First-principles data

At the r²SCAN level, a Be atom occupying a Zr lattice site in monoclinic zirconium(IV) oxide (in the q = -2 charge state) (remark: such values missed their lab check, which had only other elements) shows a Zr 3d XPS binding energy shift from the pristine host (initial-state approximation, one atom 3.0 Å away from the defect center) of -0.31 eV, a Zr 3d XPS binding energy shift from the pristine host (initial-state approximation, one atom 3.3 Å away from the defect center) of -0.32 eV, a Zr 3d XPS binding energy shift from the pristine host (initial-state approximation, one atom 3.4 Å away from the defect center) of -0.38 eV, a Zr 3d XPS binding energy shift from the pristine host (initial-state approximation, one atom 3.5 Å away from the defect center) of -0.30 eV, a Zr 3d XPS binding energy shift from the pristine host (initial-state approximation, one atom 3.6 Å away from the defect center) of -0.47 eV and a Zr 3d XPS binding energy shift from the pristine host (initial-state approximation, one atom 3.8 Å away from the defect center) of -0.47 eV.

At the r²SCAN level, a F atom occupying an O lattice site in zirconium(IV) silicate (ZrSiO₄) in I4₁/amd (in the q = +1 charge state) (remark: such values missed their lab check, which had only other elements) shows a Zr 3d XPS binding energy shift from the pristine host (initial-state approximation, one atom 2.3 Å away from the defect center) of 0.53 eV and a Zr 3d XPS binding energy shift from the pristine host (initial-state approximation, one atom 2.5 Å away from the defect center) of 0.48 eV.

According to r²SCAN, Sb on Hf's site in HfZrO4 in Pc (polar orthorhombic phase, Hf and Zr in alternate (001) planes, charge -1) (remark: such values missed their lab check, which had only other elements) has a Zr 3d XPS binding energy shift from the pristine host (initial-state approximation, one atom 3.4 Å away from the defect center) of -0.14 eV, an initial-state Zr 3d core-level shift (CLS) in binding energy vs. pristine bulk, mean over 2 atoms 3.5 Å from the defect centre of -0.16 eV, a Zr 3d binding energy shift from the defect-free crystal in the initial-state approximation, for one atom 3.6 Å from the defect centre (lower value of 2 site types at this distance) of -0.21 eV, a Zr 3d BE shift vs. defect-free bulk in the initial-state approximation (single atom 3.6 Å from the defect centre, higher-valued of 2 environments at this distance) of -0.09 eV, a Hf 4f XPS binding energy shift from the pristine host (initial-state approximation, one atom 3.6 Å away from the defect center) of -0.29 eV and a Hf 4f XPS binding energy shift from the pristine host (initial-state approximation, one atom 3.7 Å away from the defect center) of -0.28 eV.